Calculated properties

Calculations on Ga in place of one Al atom 2.1 Å below the Al/Ni-terminated NiAl(110) surface with BEEF-vdW on rescaled rev-vdW-DF2 geometries (remark: the same calculation in rev-vdW-DF2 missed its lab check on pure metals) yield an E_subst for Ga replacing Al, with μ(Ga) = E(GaH3, gas) − (3/2)E(H2, gas) and μ(Al) = E(solid Al) per atom of -0.75 eV and a seg. energy (ref. like site at depth 4.2 Å, negative favors this site) of 0.00 eV.
With BEEF-vdW on rescaled rev-vdW-DF2 geometries, we obtain for P-substituted C54-TiSi2(131) (one Ti site, 4.6 Å below the Si/Ti-terminated surface) (axes a < b < c) (remark: the same calculation in rev-vdW-DF2 missed its lab check on pure metals) an E_subst for P replacing Ti, with μ(P) = E(PH3, gas) − (3/2)E(H2, gas) and μ(Ti) = E(solid Ti) per atom of 3.61 eV.
With RPBE on rescaled rev-vdW-DF2 geometries, we obtain for In in place of one Mo atom 1.4 Å below the Mo(100) surface (remark: the same calculation in rev-vdW-DF2 missed its lab check on pure metals) an E_subst for In replacing Mo, with μ(In) = E(InH3, gas) − (3/2)E(H2, gas) and μ(Mo) = E(solid Mo) per atom of -0.93 eV and a seg. energy (ref. like site at depth 4.6 Å, negative favors this site) of -0.70 eV.
Calculations on substitutional Hf at a site 1.8 Å below the Ir(100) surface with rev-vdW-DF2 (remark: this method missed its lab check on pure metals; the real surface reconstructs, unlike this one) yield a ΔE_sub (Hf from Hf(s), Ir to Ir(s)) of -2.68 eV and a seg. energy (ref. like site at depth 3.8 Å, negative favors this site) of -0.44 eV.
With RPBE on rescaled rev-vdW-DF2 geometries, we obtain for S_Al in Al3Ta(110) (Al termination, depth 4.0 Å) (remark: the same calculation in rev-vdW-DF2 missed its lab check on pure metals) a reaction energy for substituting S for Al, consuming H2S(g) and releasing H2(g) and Al(s) of 1.92 eV.
Calculations on Br_Si in ScSi(010) (Sc-terminated, site depth 2.1 Å) (axes c < a < b) with BEEF-vdW on rescaled rev-vdW-DF2 geometries (remark: the same calculation in rev-vdW-DF2 missed its lab check on pure metals) yield a Br_Si defect formation energy with chemical potentials fixed by gas-phase HBr minus ½ H2 for Br and the elemental solid for Si of 1.28 eV and a seg. energy (ref. like site at depth 5.4 Å, negative favors this site) of -0.38 eV.
With BEEF-vdW on rescaled rev-vdW-DF2 geometries, we obtain for Ni(100) (FM state) with Cu on one Ni site 3.4 Å deep (remark: the same calculation in rev-vdW-DF2 missed its lab check on pure metals) an E_f(Cu_Ni) vs. solid Cu and FM bulk Ni of 0.17 eV and a seg. energy (ref. like site at depth 5.2 Å, negative favors this site) of 0.03 eV.
Calculations on Zn_Co in CoSi(100) (Co/Si-terminated, site depth 0.9 Å) (Zn relaxes off the site) with r2SCAN+rVV10 on rescaled rev-vdW-DF2 geometries (remark: the same calculation in rev-vdW-DF2 missed its lab check on pure metals; the slab may have a lower magnetic state; the clean slab may be magnetic) yield an E_f(Zn_Co) vs. solid Zn and FM bulk Co of 0.81 eV.